Relaxed structures from a DFT study of O on Te's site in BiSbTe3 (P2/m)

They can include metastable forms and reference structures, such as a clean host or a free molecule. Learned potentials proposed many of the starting structures, and made any amorphous part.

A periodic cell (Bi10OSb10Te29), relaxed in r2SCAN+rVV10 with forces of up to 0.20 eV/Å left:
50
Lattice="-7.5259 8.6777 0.0044 5.0161 4.3389 10.3884 2.5098 8.6777 -10.3928" pbc="T T T"
Sb 1.652 10.878 -8.428
Bi -2.453 13.058 -8.289
Te 0.211 8.704 -6.688
Te 0.188 13.015 -6.678
Te -3.793 15.249 -6.607
Te -1.198 6.516 -3.784
Te -1.189 10.838 -3.75
Te 2.47 8.732 -3.687
Te -5.092 13.014 -3.686
Te 2.432 12.981 -3.723
Te -1.202 15.198 -3.739
Te -1.262 19.472 -3.707
Sb 1.247 6.521 -2.013
Bi -2.48 8.653 -2.04
Sb -6.292 10.848 -1.999
Sb 1.256 10.818 -1.964
Bi -2.465 13.021 -2.039
Bi 4.949 12.995 -2.014
Bi -2.474 17.326 -1.971
Sb 1.266 15.158 -1.929
Te -0.037 4.404 -0.071
Te 0.016 8.674 -0.019
Te 3.764 10.831 0.043
Te -3.746 10.851 -0.031
Te 0.036 13.03 0.033
Te 3.787 15.226 0.008
Te 0.029 17.293 0.049
Te -0.029 21.646 -0.032
Te 3.699 6.359 0.13
Te -3.852 6.653 0.123
Bi 2.369 4.171 1.991
Bi -5.185 8.88 1.987
Sb -1.234 10.864 2.044
Sb -1.227 15.168 2.035
Sb -1.261 6.572 2.079
Bi 2.489 8.659 2.062
Sb 6.299 10.851 2.074
Bi 2.577 13.061 2.069
O 1.087 2.183 2.595
Te -2.472 8.718 3.693
Te 5.1 8.651 3.721
Te -2.499 12.936 3.702
Te 1.206 6.451 3.774
Te 1.225 10.861 3.775
Te 1.241 15.189 3.801
Te 3.766 6.502 6.631
Te -0.116 8.677 6.684
Te -0.112 13.007 6.703
Bi 2.481 8.652 8.298
Sb -1.26 10.829 8.41

A periodic cell (Bi10OSb10Te29, charge +2), relaxed in r2SCAN+rVV10 with forces of up to 0.28 eV/Å left:
50
Lattice="-7.5259 8.6777 0.0044 5.0161 4.3389 10.3884 2.5098 8.6777 -10.3928" pbc="T T T"
Sb 1.222 10.582 -8.545
Bi -2.499 13.032 -8.154
O 1.128 11.975 -7.163
Te 0.094 8.557 -6.729
Te -3.809 15.233 -6.623
Te 0.013 13.341 -6.235
Te -1.151 6.467 -3.786
Te -1.162 10.786 -3.787
Te 2.502 12.921 -3.796
Te -1.19 15.219 -3.81
Te 2.508 8.717 -3.695
Te -5.06 12.989 -3.666
Sb 1.276 15.117 -2.204
Bi -2.43 12.945 -2.066
Sb 1.236 6.406 -1.981
Bi -2.441 8.635 -2.045
Sb 1.291 10.767 -2.023
Bi 5.071 12.986 -2.04
Bi -2.45 17.442 -1.983
Sb -6.231 10.817 -1.941
Te 0.032 4.328 -0.072
Te 0.035 8.63 0.035
Te -3.699 10.836 -0.038
Te 3.809 10.835 -0.013
Te 0.067 13.038 -0.003
Te 0.094 17.275 0.033
Te -3.73 6.511 0.134
Te -3.733 15.113 0.094
Te 3.91 15.203 0.143
Bi 2.616 4.458 1.914
Bi -4.922 8.55 1.861
Sb 6.306 10.752 1.947
Sb -1.169 10.891 1.943
Sb -1.144 15.177 2.001
Bi 2.534 8.717 2.08
Bi 2.468 12.991 2.105
Sb -1.163 6.597 2.214
Te 5.164 8.643 3.692
Te -2.385 8.746 3.684
Te -2.405 12.971 3.671
Te 1.335 6.495 3.809
Te 1.219 10.825 3.804
Te 1.237 15.146 3.856
Te 3.897 6.442 6.584
Te -0.004 8.609 6.612
Te -3.687 10.822 6.639
Te -0.055 12.964 6.709
Bi 2.636 8.567 8.227
Sb -1.205 10.784 8.373
Te -2.405 12.834 10.248

A periodic cell (Bi10OSb10Te29, charge -2), relaxed in r2SCAN+rVV10 with forces of up to 0.31 eV/Å left:
50
Lattice="-7.5259 8.6777 0.0044 5.0161 4.3389 10.3884 2.5098 8.6777 -10.3928" pbc="T T T"
Sb 1.531 10.844 -8.451
Bi -2.442 13.074 -8.303
Te 0.195 8.698 -6.705
Te 0.195 12.993 -6.704
Te -3.786 15.273 -6.624
Te -1.225 6.506 -3.76
Te -1.176 10.846 -3.75
Te 2.486 8.735 -3.69
Te -5.093 13.033 -3.673
Te 2.472 12.95 -3.744
Te -1.226 15.193 -3.728
Sb 1.242 6.518 -2.021
Bi -2.519 8.664 -2.02
Sb -6.312 10.847 -1.989
Sb 1.283 10.826 -1.994
Bi -2.46 13.02 -2.017
Bi 5.009 12.991 -2.024
Sb 1.308 15.169 -1.933
Bi -2.503 17.281 -1.9
Te 0.011 4.377 -0.065
Te 0.019 8.68 -0.011
Te -3.775 10.847 -0.004
Te 3.782 10.844 0.034
Te 0.019 13.021 0.033
Te 3.744 15.187 -0.016
Te 0.058 17.327 0.014
Te 0.019 21.638 -0.029
Te -3.797 6.6 0.068
Te -3.78 15.097 0.096
Sb -1.254 6.534 2.005
Bi 2.495 8.645 2.04
Sb -1.265 10.859 2.005
Sb 6.317 10.858 2.016
Sb -1.234 15.183 1.987
Bi 2.35 4.111 2.127
Bi -5.227 8.999 2.123
Bi 2.545 13.046 2.072
O 0.962 2.178 2.67
Te -2.47 8.691 3.646
Te 5.115 8.664 3.692
Te -2.493 12.963 3.665
Te 1.214 6.44 3.763
Te 1.209 10.844 3.761
Te 1.246 15.211 3.777
Te 3.786 6.525 6.65
Te -0.094 8.648 6.702
Te -3.704 10.804 6.694
Te -0.08 13.034 6.689
Bi 2.469 8.712 8.422
Sb -1.284 10.817 8.43

A periodic cell (Bi10OSb10Te29), relaxed in r2SCAN+rVV10 with forces of up to 0.15 eV/Å left:
50
Lattice="-7.5259 8.6777 0.0044 5.0161 4.3389 10.3884 2.5098 8.6777 -10.3928" pbc="T T T"
Sb 1.276 10.852 -8.387
Bi -2.481 13.009 -8.392
Te 0.071 8.655 -6.711
Te 0.103 13.01 -6.705
Te -3.755 15.258 -6.66
Te 3.691 10.84 -6.554
Te -1.192 10.847 -3.778
Te -1.279 6.616 -3.665
Te 2.395 8.691 -3.658
Te -5.105 13.128 -3.75
Te 2.433 13.023 -3.637
Te -1.258 15.06 -3.644
Bi 5.128 13.065 -2.086
Sb 1.226 10.849 -1.964
Sb -5.817 10.85 -1.967
Bi -2.659 12.766 -1.966
Bi -2.506 17.287 -2.015
Sb 1.176 6.553 -1.941
Bi -2.655 8.886 -1.942
Sb 1.187 15.101 -1.931
O -3.883 10.846 -1.251
Te -3.768 6.545 0.021
Te -7.458 8.704 0.024
Te -0.038 8.7 0.012
Te 3.768 10.856 0.016
Te -0.056 12.98 0.042
Te -3.767 15.146 0.039
Te 3.78 15.171 0.043
Te -0.007 17.354 0.016
Te 0.012 4.33 0.051
Sb -1.227 6.474 1.934
Bi 2.548 8.673 1.939
Sb 6.29 10.906 1.915
Bi 2.5 13.054 1.99
Sb -1.258 15.202 2.028
Bi 2.456 4.315 2.089
Bi -5.005 8.687 2.096
Sb -1.208 10.832 2.237
Te 1.242 6.436 3.726
Te 5.092 8.708 3.671
Te -2.396 8.593 3.797
Te 1.207 10.81 3.789
Te -2.441 13.043 3.785
Te 1.214 15.207 3.769
Te 3.843 6.536 6.624
Te -0.077 12.963 6.646
Te -0.096 8.627 6.747
Te -3.711 10.816 6.651
Bi 2.555 8.653 8.317
Sb -1.266 10.802 8.414

A periodic cell (Bi10OSb10Te29, charge +2), relaxed in r2SCAN+rVV10 with forces of up to 0.13 eV/Å left:
50
Lattice="-7.5259 8.6777 0.0044 5.0161 4.3389 10.3884 2.5098 8.6777 -10.3928" pbc="T T T"
Sb 1.262 10.823 -8.46
Bi -2.53 13.006 -8.43
Te 0.031 8.633 -6.787
Te 0.092 12.983 -6.792
Te -3.813 15.228 -6.699
Te 3.652 10.842 -6.558
Te -1.15 10.842 -3.888
Te -5.069 13.024 -3.91
Te -1.249 6.509 -3.759
Te 2.408 8.649 -3.733
Te 2.435 13.032 -3.696
Te -1.244 15.087 -3.741
Sb -6.245 10.817 -2.372
Bi -2.445 8.673 -2.175
Bi -2.486 12.936 -2.162
Bi 5.069 12.954 -2.083
Sb 1.312 6.477 -2.003
Sb 1.225 10.839 -2.029
Bi -2.556 17.306 -2.021
Sb 1.231 15.08 -1.938
Te 0.069 8.522 -0.202
Te -3.791 6.528 -0.095
Te 3.752 10.864 -0.078
Te 0.048 4.274 -0.014
Te -0.076 12.945 -0.043
Te -3.766 15.117 0.012
Te 3.767 15.143 -0.016
Te -0.023 17.333 -0.028
Sb -1.3 6.412 1.824
Sb 6.278 10.94 1.814
Bi 2.496 8.646 1.911
Sb -1.264 10.576 1.913
Bi 2.422 13.037 1.972
Bi 2.443 4.389 2.176
Bi -5.071 8.73 2.155
Sb -1.306 15.285 2.154
O -2.568 11.937 2.541
Te 5.065 8.803 3.646
Te 1.099 6.522 3.668
Te -2.437 8.499 3.698
Te 1.021 10.809 3.656
Te 1.222 15.2 3.743
Te -2.671 13.339 4.045
Te 3.858 6.526 6.495
Te -0.049 12.927 6.547
Te -3.755 10.753 6.566
Te -0.102 8.609 6.722
Sb -1.325 10.763 8.319
Bi 2.445 8.746 8.479
Te -2.457 13.027 10.322

A periodic cell (Bi10OSb10Te29, charge -2), relaxed in r2SCAN+rVV10 with forces of up to 0.13 eV/Å left:
50
Lattice="-7.5259 8.6777 0.0044 5.0161 4.3389 10.3884 2.5098 8.6777 -10.3928" pbc="T T T"
Sb 1.259 10.857 -8.443
Bi -2.477 13.104 -8.426
Te 0.052 8.697 -6.778
Te -3.757 15.318 -6.756
Te 0.103 13.033 -6.74
Te 3.692 10.857 -6.589
Te -1.227 10.855 -3.874
Te -5.114 13.097 -3.82
Te -1.177 6.532 -3.738
Te 2.408 8.703 -3.69
Te 2.399 13.034 -3.678
Te -1.236 15.119 -3.678
Bi -2.494 8.726 -2.157
Bi 5.099 13.075 -2.092
Sb 1.232 10.886 -1.978
Sb -5.663 10.968 -1.965
Bi -2.798 12.669 -2.004
Sb 1.155 15.13 -1.983
Bi -2.507 17.3 -2.045
Sb 1.216 6.582 -1.9
Te -0.023 8.68 -0.063
Te -0.099 13.009 -0.056
Te 0.078 4.31 -0.02
Te -3.761 6.599 -0.034
Te -7.463 8.761 -0.019
Te 3.711 10.856 -0.037
Te -3.746 15.129 -0.009
Te 3.79 15.199 -0.002
Te 0.009 17.396 -0.028
O -3.663 10.891 1.372
Sb -1.134 6.471 1.932
Sb 6.358 10.982 1.885
Bi 2.619 4.16 2
Bi 2.468 8.704 2.027
Bi -4.864 8.928 1.97
Sb -1.718 10.867 2.026
Bi 2.39 12.957 1.977
Sb -1.239 15.248 1.993
Te 5.107 8.729 3.622
Te 1.239 6.437 3.708
Te 1.202 10.838 3.735
Te 1.225 15.231 3.702
Te -2.406 8.573 3.754
Te -2.418 13.116 3.78
Te 3.744 6.529 6.594
Te -3.714 10.847 6.624
Te -0.026 13.052 6.613
Te -0.078 8.704 6.725
Bi 2.537 8.604 8.338
Sb -1.217 10.864 8.393

A periodic cell (Bi10OSb10Te29, charge +1, atomic moments summing to 0.6 μB), relaxed in r2SCAN+rVV10 with forces of up to 0.33 eV/Å left:
50
Lattice="-7.5259 8.6777 0.0044 5.0161 4.3389 10.3884 2.5098 8.6777 -10.3928" pbc="T T T"
Sb 1.353 10.845 -8.423
Bi -2.464 13.068 -8.329
Te 0.086 8.697 -6.7
Te 0.16 12.997 -6.729
Te -3.638 15.386 -6.662
Te 3.736 10.837 -6.59
Te -4.904 13.554 -4.052
Te -1.147 10.87 -3.819
Te -1.201 6.587 -3.723
Te -1.107 15.216 -3.73
Te 2.445 8.812 -3.638
Te 2.475 13.044 -3.619
Sb -5.996 10.869 -2.309
Bi -2.494 13.088 -2.254
Bi -2.456 8.685 -2.066
Sb 1.362 6.594 -2.021
Bi 5.106 12.984 -1.956
Bi -2.459 17.376 -1.964
Sb 1.239 10.898 -1.938
Sb 1.3 15.14 -1.864
O -6.204 10.004 -0.556
Te -3.725 6.531 -0.023
Te 0.008 8.698 -0.01
Te 3.793 10.869 0.046
Te -0.06 13.038 0.046
Te -3.741 15.153 0.015
Te 3.812 15.197 0.043
Te 0.038 4.377 0.057
Te 0.023 17.358 0.054
Te 0.013 21.488 0.165
Sb -1.202 6.46 1.871
Bi 2.551 8.626 1.958
Bi -4.9 8.825 2.007
Bi 2.481 13.078 2.031
Bi 2.488 4.312 2.073
Sb 6.279 10.885 2.066
Sb -1.237 15.2 2.062
Sb -1.206 10.821 2.237
Te 1.26 6.432 3.708
Te -2.385 8.616 3.789
Te 5.024 8.598 3.764
Te 1.221 10.811 3.773
Te -2.416 13.022 3.781
Te 1.224 15.244 3.802
Te -0.034 12.887 6.597
Te 3.958 6.503 6.726
Te -0.019 8.593 6.735
Te -3.689 10.831 6.659
Bi 2.563 8.684 8.435
Sb -1.238 10.77 8.398

A periodic cell (Bi10OSb10Te29), relaxed in r2SCAN+rVV10 with forces of up to 0.16 eV/Å left:
50
Lattice="-7.5259 8.6777 0.0044 5.0161 4.3389 10.3884 2.5098 8.6777 -10.3928" pbc="T T T"
Bi -2.515 13.007 -8.395
Sb 1.271 10.8 -8.317
Te 0.159 12.897 -6.74
Te 0.059 8.656 -6.594
Te 3.723 10.882 -6.543
Te -3.756 15.117 -6.528
Te -1.234 6.499 -3.725
Te 2.429 8.673 -3.663
Te -1.182 10.848 -3.719
Te -1.185 15.126 -3.715
Te -5.157 12.941 -3.582
Te 2.529 13.046 -3.61
Sb 1.225 6.398 -1.994
Bi -2.5 8.681 -1.993
Sb 1.303 10.844 -2.009
Bi -2.56 12.956 -1.992
Bi 5.215 12.991 -2.028
Sb 1.27 15.247 -1.986
Bi -2.495 17.318 -2.012
Sb -6.537 10.443 -1.941
Te -0.016 4.322 0.044
Te -3.788 6.549 0.02
Te 3.763 6.509 0.01
Te -0.023 8.693 0.047
Te 3.837 10.871 0
Te 3.793 15.166 0.037
Te -0.003 17.405 0.026
Te -3.815 10.81 0.057
Te -0.007 13.002 0.071
Sb -1.212 6.481 1.86
Sb -1.207 15.185 1.921
Bi 2.486 8.72 2.015
Sb -1.276 10.885 1.951
Bi 2.483 4.361 2.062
Sb 6.327 10.881 2.094
Bi 2.482 13.018 2.057
Bi -4.969 8.684 2.202
Te 1.191 6.557 3.736
Te -2.448 8.632 3.724
Te 5.172 8.779 3.651
Te -2.421 13.054 3.691
Te 1.183 10.843 3.768
Te 1.216 15.208 3.75
Te 3.751 6.56 6.575
Te -3.748 10.819 6.573
Te -0.053 13.059 6.62
Te -0.148 8.737 6.76
Bi 2.434 8.691 8.387
Sb -1.478 11.188 8.44
O -2.44 12.988 9.107

A periodic cell (Bi10OSb10Te29, charge +2), relaxed in r2SCAN+rVV10 with forces of up to 0.19 eV/Å left:
50
Lattice="-7.5259 8.6777 0.0044 5.0161 4.3389 10.3884 2.5098 8.6777 -10.3928" pbc="T T T"
Bi -2.511 12.989 -8.382
Sb 1.27 10.777 -8.277
Te 0.149 12.892 -6.706
Te 0.028 8.637 -6.557
Te 3.748 10.86 -6.531
Te -3.739 15.125 -6.525
Te -1.266 6.51 -3.707
Te 2.393 8.687 -3.66
Te -1.212 10.849 -3.703
Te -5.121 13.128 -3.653
Te -1.193 15.131 -3.705
Te 2.497 13.008 -3.641
Bi 5.057 13.004 -2.138
Sb 1.212 6.528 -1.965
Bi -2.551 8.673 -2.012
Bi -2.54 12.98 -1.989
Bi -2.544 17.319 -2.001
Sb 1.249 10.809 -1.934
Sb -6.381 10.981 -1.946
Sb 1.213 15.169 -1.922
Te -0.046 4.303 0.044
Te -3.809 6.519 0.033
Te 3.735 6.532 0.041
Te -3.853 10.838 0.041
Te 3.822 10.876 -0.004
Te 0.018 17.405 -0.045
Te -0.036 8.698 0.062
Te -0.032 12.998 0.078
Te 3.781 15.148 0.055
Sb -1.238 6.534 1.973
Bi 2.458 8.735 1.995
Sb -1.273 10.928 2.024
Sb -1.24 15.178 2.006
Bi 2.452 4.345 2.053
Bi 2.472 13.019 2.066
Bi -4.989 8.677 2.169
Sb 6.31 10.905 2.175
Te 1.184 6.561 3.743
Te -2.477 8.63 3.744
Te 5.137 8.767 3.676
Te -2.453 13.091 3.714
Te 1.128 10.88 3.818
Te 1.196 15.166 3.795
Te 3.78 6.612 6.601
Te -3.746 10.789 6.584
Te -0.141 8.552 6.692
Te -0.187 13.006 6.747
Sb -1.345 10.716 8.33
Bi 2.443 8.675 8.398
O -1.39 13.098 8.424

A periodic cell (Bi10OSb10Te29, charge -2), relaxed in r2SCAN+rVV10 with forces of up to 0.14 eV/Å left:
50
Lattice="-7.5259 8.6777 0.0044 5.0161 4.3389 10.3884 2.5098 8.6777 -10.3928" pbc="T T T"
Bi -2.527 13.005 -8.424
Sb 1.263 10.868 -8.229
Te 0.084 13.034 -6.71
Te 0.122 8.714 -6.578
Te 3.689 10.866 -6.538
Te -3.747 15.126 -6.467
Te -1.199 6.471 -3.748
Te -1.133 10.843 -3.695
Te -1.167 15.125 -3.662
Te 2.436 8.655 -3.63
Te -5.125 12.936 -3.617
Te 2.529 13.045 -3.558
Sb 1.23 6.376 -1.978
Bi -2.44 8.677 -1.994
Sb -6.509 10.45 -1.985
Bi -2.564 12.915 -1.969
Bi 5.221 12.982 -2.037
Bi -2.509 17.312 -2.019
Sb 1.355 10.898 -1.864
Sb 1.27 15.303 -1.899
Te -0.014 4.269 0.011
Te -3.835 6.562 0.008
Te 0.005 8.652 0.003
Te -3.826 10.751 0.043
Te 3.876 10.854 0.045
Te 0.055 13 0.008
Te -3.761 15.152 0.013
Te -0.018 17.424 0.027
Te 3.801 15.19 0.061
Sb -1.261 6.577 1.926
Bi 2.447 4.333 2.015
Bi -5.49 8.6 2.03
Sb -1.314 10.798 1.987
Sb 6.682 11.374 2.039
Bi 2.478 12.976 2.02
Sb -1.264 15.246 2.02
Bi 2.591 8.682 2.077
Te -2.478 8.667 3.609
Te 1.161 6.501 3.721
Te 5.095 8.572 3.695
Te -2.431 12.967 3.67
Te 1.219 15.193 3.744
Te 1.235 10.815 3.764
Te 3.717 6.523 6.581
Te -3.758 10.799 6.554
Te -0.016 13.03 6.585
Te -0.131 8.726 6.713
Bi 2.402 8.699 8.374
Sb -1.447 11.184 8.402
O -2.398 12.987 9.032

A periodic cell (Bi10OSb10Te29, charge +1, atomic moments summing to 0.5 μB), relaxed in r2SCAN+rVV10:
50
Lattice="-7.5259 8.6777 0.0044 5.0161 4.3389 10.3884 2.5098 8.6777 -10.3928" pbc="T T T"
Bi -2.514 12.991 -8.386
Sb 1.296 10.776 -8.288
Te 0.157 12.883 -6.723
Te 0.037 8.636 -6.571
Te 3.718 10.846 -6.534
Te -3.742 15.125 -6.531
Te -1.258 6.522 -3.7
Te -1.218 10.852 -3.697
Te -1.192 15.123 -3.7
Te 2.388 8.691 -3.634
Te 2.495 13 -3.625
Te -5.129 13.185 -3.642
Bi 5.058 13 -2.139
Bi -2.562 8.675 -2.01
Sb -6.335 10.926 -2.015
Bi -2.557 12.99 -1.983
Bi -2.52 17.326 -1.994
Sb 1.203 6.542 -1.924
Sb 1.241 10.804 -1.912
Sb 1.209 15.155 -1.889
Te -3.816 6.516 0.024
Te 3.819 10.877 0
Te 3.772 15.147 0.04
Te -0.012 17.334 0.018
Te -0.053 4.343 0.07
Te 3.721 6.531 0.066
Te -0.055 8.73 0.086
Te -3.86 10.844 0.055
Te -0.052 12.996 0.101
Sb -1.222 6.471 1.922
Bi 2.432 8.735 2.011
Sb -1.226 15.224 1.966
Bi 2.467 4.352 2.069
Sb -1.325 10.933 2.072
Sb 6.326 10.915 2.14
Bi 2.461 13.021 2.066
Bi -4.976 8.675 2.162
Te 5.147 8.799 3.654
Te -2.489 13.074 3.744
Te 1.173 6.563 3.75
Te -2.503 8.63 3.759
Te 1.123 10.89 3.824
Te 1.198 15.185 3.789
Te 3.791 6.6 6.585
Te -3.749 10.785 6.583
Te -0.134 8.523 6.694
Te -0.145 13.014 6.692
Sb -1.302 10.739 8.258
Bi 2.466 8.666 8.393
O -1.336 13.075 8.381

A periodic cell (Bi10OSb10Te29), relaxed in r2SCAN+rVV10:
50
Lattice="-7.5259 8.6777 0.0044 5.0161 4.3389 10.3884 2.5098 8.6777 -10.3928" pbc="T T T"
Sb 1.662 10.924 -8.376
Bi -2.454 13.032 -8.269
Te 0.211 8.702 -6.663
Te 0.203 13.017 -6.649
Te -3.78 15.242 -6.597
Te -1.189 6.517 -3.778
Te 2.478 8.733 -3.673
Te -1.178 10.837 -3.736
Te -5.084 13.015 -3.669
Te 2.449 12.988 -3.693
Te -1.201 15.199 -3.71
Te -1.249 19.476 -3.682
Sb 1.259 6.529 -1.989
Bi -2.472 8.656 -2.031
Sb -6.266 10.855 -1.969
Bi -2.459 13.019 -2.023
Bi 4.969 12.99 -1.992
Sb 1.269 10.824 -1.95
Sb 1.284 15.169 -1.9
Bi -2.479 17.312 -1.943
Te -0.04 4.413 -0.061
Te 0.025 8.67 -0.004
Te -3.742 10.847 -0.014
Te 3.786 15.235 0.017
Te -0.017 21.651 -0.008
Te 3.712 6.376 0.125
Te 3.771 10.835 0.061
Te 0.039 13.021 0.051
Te 0.037 17.296 0.071
Te -3.844 6.656 0.164
Bi 2.347 4.145 2.015
Bi -5.116 8.803 1.977
Sb -1.227 15.168 2.048
Sb -1.232 6.578 2.109
Bi 2.507 8.656 2.073
Sb -1.215 10.877 2.067
Sb 6.307 10.869 2.086
Bi 2.591 13.064 2.079
O 1.069 2.28 2.64
Te 5.11 8.649 3.734
Te -2.454 8.71 3.718
Te -2.497 12.936 3.713
Te 1.228 6.453 3.8
Te 1.237 10.859 3.793
Te 1.241 15.182 3.822
Te 3.789 6.484 6.634
Te -0.117 8.676 6.711
Te -0.108 13.006 6.73
Bi 2.503 8.634 8.271
Sb -1.276 10.843 8.444

A periodic cell (Bi20OSb20Te59, charge -2), relaxed in r2SCAN+rVV10:
100
Lattice="10.0357 4.3389 -10.3972 -2.5098 13.0166 10.3928 12.5419 4.3389 10.384" pbc="T T T"
O 10.661 6.479 -7.634
Te 7.624 4.351 -6.731
Te 13.872 6.529 -3.757
Te 10.016 4.39 -3.691
Te 6.351 6.518 -3.725
Te 9.969 8.637 -3.708
Bi 12.563 8.735 -2.088
Bi 5.039 4.333 -2.04
Sb 8.791 6.507 -1.996
Sb 16.33 6.528 -2.022
Sb 8.736 10.825 -2
Te 3.78 2.153 -0.009
Te 7.54 4.328 -0.007
Te 3.741 6.4 0.042
Te 11.305 6.525 0.014
Te 7.547 8.684 0.011
Te 15.044 8.68 -0.011
Te 11.283 10.875 0.02
Te 7.552 13.006 -0.014
Sb 21.426 10.813 1.891
Sb 13.813 10.851 1.945
Sb 13.792 15.193 1.944
Bi 10.052 4.343 1.998
Sb 6.283 6.478 1.997
Sb 13.828 6.496 1.962
Bi 10.032 8.7 2.05
Bi 17.572 8.672 1.986
Sb 6.302 10.842 2.002
Bi 17.578 12.993 1.998
Bi 10.033 13.141 2.023
Sb 6.339 15.236 2.027
Bi 2.494 8.526 2.059
Bi 2.432 3.792 2.303
Bi 9.917 17.882 2.304
Te 12.647 17.331 3.643
Te 5.101 4.307 3.664
Te 8.72 6.492 3.743
Te 16.261 6.504 3.731
Te 5.085 8.637 3.689
Te 12.63 8.682 3.668
Te 16.258 10.839 3.718
Te 8.732 10.886 3.739
Te 5.111 13.011 3.686
Te 12.624 13.039 3.654
Te 20.162 12.964 3.651
Te 16.258 15.163 3.698
Te 1.187 6.331 3.786
Te 8.727 15.319 3.77
Te 3.75 6.549 6.617
Te 11.363 6.489 6.615
Te 3.832 10.836 6.639
Te 11.388 10.856 6.63
Te 3.861 15.201 6.623
Te 7.491 4.327 6.697
Te -0.076 8.666 6.695
Te 7.479 8.675 6.685
Te 15.016 8.692 6.678
Te 7.489 13.038 6.689
Te 15.012 13.029 6.722
Te 18.862 15.135 6.681
Te 11.38 15.209 6.653
Te 15.009 17.35 6.717
Bi 2.548 12.998 8.336
Bi 10.088 4.308 8.387
Sb 6.275 6.521 8.368
Sb 13.792 6.482 8.363
Bi 2.463 8.721 8.422
Bi 10.097 8.661 8.379
Sb -1.242 10.807 8.377
Sb 6.297 10.836 8.388
Sb 13.809 10.828 8.403
Bi 10.068 13.008 8.351
Sb 6.282 15.192 8.389
Sb 13.8 15.164 8.416
Bi 17.577 17.303 8.373
Bi 10.072 17.386 8.379
Bi 17.522 12.92 8.489
Te 8.678 6.499 10.267
Te 12.58 8.666 10.334
Te -2.464 12.996 10.35
Te 5.035 8.673 10.352
Te 8.8 10.83 10.356
Te 1.233 10.933 10.409
Te 5.049 13.021 10.35
Te 12.562 12.994 10.38
Te 16.301 15.143 10.425
Te 8.802 15.183 10.379
Te 12.565 17.354 10.409
Te 16.317 19.513 10.387
Sb 11.36 10.759 12.408
Bi 7.556 12.992 12.402
Sb 3.815 15.167 12.389
Sb 11.331 15.153 12.381
Bi 15.063 17.331 12.432
Te 10.124 12.966 14.062
Te 13.755 15.13 14.128
Te 6.238 15.158 14.118
Te 10.115 17.327 14.062
Te 8.857 15.147 17.038
Te 12.507 17.344 17.06

A periodic cell (Bi20OSb20Te59), relaxed in r2SCAN+rVV10:
100
Lattice="10.0357 4.3389 -10.3972 -2.5098 13.0166 10.3928 12.5419 4.3389 10.384" pbc="T T T"
O 11.111 6.503 -7.812
Te 7.686 4.364 -6.71
Te 6.354 6.515 -3.76
Te 9.987 4.371 -3.693
Te 13.828 6.529 -3.736
Te 9.989 8.64 -3.665
Bi 5.037 4.35 -2.063
Sb 8.782 6.499 -1.98
Sb 16.284 6.51 -1.997
Bi 12.549 8.684 -1.989
Sb 8.761 10.835 -1.959
Te 3.771 2.171 -0.058
Te 7.505 4.336 0
Te 11.284 6.509 0.025
Te 7.504 8.648 0.034
Te 15.072 8.699 0.041
Te 11.279 10.877 0.046
Te 7.521 12.985 -0.005
Te 15.059 13.052 0.03
Te 3.67 6.378 0.089
Te 11.2 15.319 0.099
Sb 21.724 10.846 1.924
Bi 2.353 4.16 1.959
Bi 10.001 4.334 2.031
Sb 6.238 6.465 2.014
Sb 13.82 6.518 2.009
Bi 2.467 8.633 2.048
Bi 17.618 8.703 2.044
Sb 6.274 10.823 2.002
Sb 13.825 10.863 2.01
Bi 17.618 13.011 2.047
Sb 6.272 15.187 2.049
Sb 13.777 15.226 2.031
Bi 9.88 17.54 1.962
Bi 10.008 8.672 2.059
Bi 10.002 13.055 2.056
Te 4.99 4.302 3.675
Te 1.164 6.431 3.745
Te 5.051 8.661 3.697
Te 12.61 8.688 3.697
Te 5.076 13.012 3.703
Te 20.231 12.998 3.672
Te 12.598 13.052 3.704
Te 12.53 17.406 3.678
Te 8.685 6.497 3.767
Te 16.254 6.522 3.751
Te 8.696 10.854 3.768
Te 16.272 10.86 3.76
Te 16.239 15.189 3.753
Te 8.699 15.267 3.751
Te 11.323 6.506 6.591
Te 3.816 10.831 6.638
Te 11.343 10.867 6.603
Te 3.83 15.187 6.617
Te 11.348 15.204 6.636
Te 7.399 4.355 6.696
Te 3.799 6.534 6.69
Te -0.067 8.631 6.715
Te 7.411 8.675 6.696
Te 14.984 8.685 6.661
Te 7.451 13.028 6.691
Te 14.996 13.033 6.69
Te 18.863 15.147 6.662
Te 14.967 17.364 6.702
Bi 9.986 4.344 8.314
Sb 13.764 6.51 8.328
Bi 9.997 8.688 8.308
Bi 2.518 13.015 8.328
Bi 2.523 8.675 8.396
Sb -1.28 10.819 8.374
Sb 6.254 10.873 8.408
Sb 13.774 10.869 8.353
Bi 10.041 13.03 8.354
Bi 17.574 13.012 8.371
Sb 6.256 15.192 8.389
Sb 13.766 15.187 8.408
Bi 10.038 17.367 8.377
Bi 17.549 17.351 8.377
Sb 6.272 6.532 8.471
Te 12.506 8.717 10.299
Te 8.82 6.517 10.374
Te 8.765 10.85 10.374
Te 5.005 13.032 10.374
Te 12.535 13.021 10.368
Te 8.766 15.186 10.39
Te 16.285 15.151 10.407
Te 12.541 17.358 10.401
Te 16.289 19.527 10.378
Sb 11.284 10.843 12.422
Bi 7.494 13.013 12.416
Sb 3.747 15.189 12.415
Sb 11.294 15.185 12.386
Bi 15.032 17.349 12.427
Te 10.083 13.016 14.087
Te 13.715 15.176 14.148
Te 10.085 17.352 14.076
Te 6.178 15.183 14.154
Te 8.82 15.149 17.018
Te 12.46 17.323 17.058
Te 9.996 17.312 20.696
